First-principles data

## P-3m1 MgBr2(0001) on Pnnm FeSe2(001)
r2SCAN+rVV10 results
work of separation: 0.217 J/m²
shortest distance across: 3.49 Å
interface dipole: -0.182 eV

## PtO2/HfNBr vdW heterojunction
r2SCAN+rVV10 with HSE06 band edges results
electron barrier from the lower sheet into the upper: -0.801 eV

## cubic CaS (100)/hexagonal MoSe2 (0001) interface
r2SCAN+rVV10 with HSE06 band edges results
valence offset (film less substrate): -0.105 eV
conduction offset (film less substrate): 1.89 eV

## P-3m1 Sc2C(0001) on I4/mmm WSi2(110), fit 2
r2SCAN+rVV10 results
work of separation: 3.47 J/m²
shortest distance across: 2.66 Å
contact potential: -0.272 eV

## cubic LiCl (100)/tetragonal SrO2 (001) interface
r2SCAN+rVV10 with HSE06 band edges results
valence offset (film less substrate): -1.14 eV
conduction offset (film less substrate): 2.05 eV

## perovskite KTaO3 (110)/cubic HfO2 (110) interface
r2SCAN+rVV10 with HSE06 band edges results
valence offset (film less substrate): -0.787 eV
conduction offset (film less substrate): -2.79 eV

## hexagonal MoSe2 (0001)/rhombohedral Ba3As2O8 (0001) interface
r2SCAN+rVV10 with HSE06 band edges results
valence offset (film less substrate): 0.701 eV
conduction offset (film less substrate): -4.17 eV

## R-3m PdCoO2(01-12) on P21/c HfO2(11-1)
r2SCAN+rVV10 results
remark: this method failed a lab check: work of separation
work of separation: 1.75 J/m²

## Fm-3m CaF2(110) on Ia-3 Ho2O3(110)
r2SCAN+rVV10 with HSE06 band edges results
remark: 4f levels left out
valence offset (film less substrate): -2.94 eV
conduction offset (film less substrate): 1.01 eV

## cubic BaF2 (111)/α-Mg3Sb2 (0001) interface
r2SCAN+rVV10 with HSE06 band edges results
valence offset (film less substrate): -6.93 eV
conduction offset (film less substrate): 1.39 eV

## cubic LiBr (100)/chalcopyrite AgAlTe2 (101) interface
r2SCAN+rVV10 with HSE06 band edges results
valence offset (film less substrate): -2.35 eV
conduction offset (film less substrate): 1.82 eV

## Al0.625Ga0.375N/In0.25Al0.75N on GaN(0001)
HSE06+SOC results
electron barrier from the first layer into the second: -0.619 eV
calculated first layer's gap: 4.31 eV
calculated second layer's gap: 3.57 eV